{"compound": "Cs2TcI4Cl2", "space_group": "I4/mmm", "method": "r²SCAN+rVV10", "calculated bandgap energy [eV]": 1.15}